DFT results

Calculations on the aqueous half-reaction [Co(C10H12N2O8)]⁻ + H2O + e⁻ ⇌ [Co(C10H12N2O8)(H2O)]²⁻ (ligand, in any protonation state: ethylenediaminetetraacetate) with ωB97M-V/SMD//B3LYP-D4 with 12 explicit outer waters (remark: the method's mean absolute error on like measurements is 0.19 V) yield a standard reduction potential vs SHE of 0.70 V. With r2SCAN-D4/SMD//B3LYP-D4 with no outer waters and a literature proton hydration energy, we obtain for the aqueous half-reaction [NiF4(H2O)2]⁻ + e⁻ ⇌ [NiF4(H2O)2]²⁻ (remark: the same calculation in ωB97M-V/SMD missed its lab check; the method's mean absolute error on like measurements is 0.26 V; a species may have a lower form) a standard reduction potential vs SHE of 0.70 V. With ωB97M-V/SMD//B3LYP-D4 with 12 explicit outer waters, we obtain for the one-electron reduction of aqueous [TiF$_3$(OH)$_2$]⁻ to [TiF$_3$(OH)$_2$]²⁻ (remark: the method's mean absolute error on like measurements is 0.19 V) a standard reduction potential vs SHE of -0.75 V. Calculations on the aqueous half-reaction [WO3F(OH)]²⁻ + H2O + e⁻ ⇌ [WO2F(OH)3]³⁻ with r2SCAN-D4/SMD//B3LYP-D4 with 12 explicit outer waters (remark: the method's mean absolute error on like measurements is 0.30 V) yield a standard reduction potential vs SHE of -1.79 V. With ωB97M-V/SMD//B3LYP-D4 with 12 explicit outer waters, we obtain for the electrode reaction [Cu(NH$_3$)$_4$(H$_2$O)]³⁺ + e⁻ ⇄ [Cu(NH$_3$)$_4$(H$_2$O)]²⁺ (aqueous) (remark: the method's mean absolute error on like measurements is 0.19 V) a standard reduction potential vs SHE of 2.11 V. Calculations on the aqueous half-reaction [VO2F2(OH)]²⁻ + H⁺ + e⁻ ⇌ [VOF2(OH)2]²⁻ with PBE0-D3(BJ)/SMD//B3LYP-D4 with 12 explicit outer waters (remark: the method's mean absolute error on like measurements is 0.19 V) yield a standard reduction potential vs SHE of 0.90 V.